Computed values

When the (110) surface of zinc-blende GaAs (F-43m) (6.0 Å film) is calculated with PBEsol+D3(BJ) (remark: doubtful: it includes the strain energy of another functional's geometry), the surface energy per unit area is 1.04 J m-2. When it is measured, the surface energy is 0.86 J/m² (zinc-blende, (110) face).

We ran PBEsol on the (111) surface of Mo (Im-3m) (7.2 Å film) and found that its surface energy per unit area is 3.43 J m-2. In experiments on Mo (Im-3m), the mean surface energy is 1.96 J/m² (at melting point).

We ran MACE-MPA-0 (machine-learned potential) on the (11-20) facet of Pb1 S1 Sn1 Te1 (R3m) (4.4 Å thick film) and found that its surface energy per unit area is 0.12 J m-2.

We ran PBEsol on the (11-20) surface of GeSi2C2Sn (P3m1) (7.0 Å film) and found that its surface energy per unit area is 1.12 J m-2.

We ran PBE on the (110) facet of Al3 Cu2 In1 (Fmm2) (8.8 Å thick film) and found that its surface energy per unit area is 0.83 J m-2.

When the (10-10) facet of Ta1 W2 (P-3m1) (15.8 Å thick film) is calculated with PET-MAD-S 1.6 (machine-learned potential), the surface energy per unit area is 3.51 J m-2.

We ran PBE on the (111) facet of CaF2-type CoSi<sub>2</sub> (9.2 Å thick film) (remark: doubtful: it includes the strain energy of another functional's geometry) and found that its surface energy per unit area is 1.49 J m-2.

We ran revPBE on the (111) facet of L12 Fe<sub>3</sub>Ge (4.1 Å thick film) (remark: doubtful: it includes the strain energy of another functional's geometry) and found that its surface energy per unit area is 1.34 J m-2.

When the (110) facet of Al2 Cu1 Ni1 (P4/mmm) (6.2 Å thick film) is calculated with PBEsol (remark: doubtful: it includes the strain energy of another functional's geometry), the surface energy per unit area is 1.54 J m-2.

We ran PBE on the (001) facet of S1 Zn1 (P4<sub>2</sub>/mnm) (7.6 Å thick film) (remark: doubtful: it includes the strain energy of another functional's geometry) and found that its surface energy per unit area is 0.53 J m-2.

When the (010) facet of Mg1 Mn1 S2 (Cm) (7.3 Å thick film) is calculated with PBE (remark: not the ground state), the surface energy per unit area is 0.41 J m-2.

When the (11-20) facet of As2 Co1 Ni1 (P-3m1) (5.4 Å thick film) is calculated with SevenNet-l3i5 (machine-learned potential), the surface energy per unit area is 1.01 J m-2.

We ran r²SCAN on the (110) facet of rock-salt BaSe (9.4 Å thick film) (remark: doubtful: it includes the strain energy of another functional's geometry) and found that its surface energy per unit area is 0.65 J m-2.

When the (010) facet of Al1 In1 N6 Sc4 (C2/m) (9.4 Å thick film) is calculated with CHGNet 0.3.0 (machine-learned potential), the surface energy per unit area is 1.25 J m-2.

When the (110) facet of zinc-blende GaBi (F-43m) (13.4 Å thick film) is calculated with PBE (remark: doubtful: it includes the strain energy of another functional's geometry), the surface energy per unit area is 0.32 J m-2.

We ran RPBE on the (110) facet of Al1 Co1 Rh1 Ti1 (P4mm) (8.5 Å thick film) (remark: doubtful: it includes the strain energy of another functional's geometry) and found that its surface energy per unit area is 1.41 J m-2.

We ran rev-vdW-DF2 on the (11-20) facet of Cd2 S5 Zn3 (R3m) (4.0 Å thick film) (remark: doubtful: it includes the strain energy of another functional's geometry) and found that its surface energy per unit area is 0.43 J m-2.

We ran LDA on the (11-20) facet of Al1 Ga1 N2 (R-3m) (7.4 Å thick film) (remark: doubtful: it includes the strain energy of another functional's geometry) and found that its surface energy per unit area is 2.75 J m-2.

When the (10-11) facet of Cr7 W6 (R-3m) (12.4 Å thick film) is calculated with PBE (remark: doubtful), the surface energy per unit area is 3.36 J m-2.

We ran PET-OMat-S (machine-learned potential) on the (11-20) facet of Cd1 Pb3 S4 (R-3m) (6.1 Å thick film) and found that its surface energy per unit area is 0.40 J m-2.

We ran rev-vdW-DF2 on the (110) surface of B2 NiMn (Pm-3m) (10.3 Å film) (remark: doubtful: it includes the strain energy of another functional's geometry) and found that its surface energy per unit area is 2.00 J m-2.

We ran PBE on the (100) facet of Nb1 Si2 Ti1 (Immm) (7.2 Å thick film) and found that its surface energy per unit area is 1.89 J m-2.

We ran r²SCAN on the (111) surface of Rh (Fm-3m) (11.1 Å film) and found that its surface energy per unit area is 2.19 J m-2.

When the (111) facet of L12 Ni<sub>3</sub>Fe (Pm-3m) (6.0 Å thick film) is calculated with EAM (force field), the surface energy per unit area is 1.74 J m-2.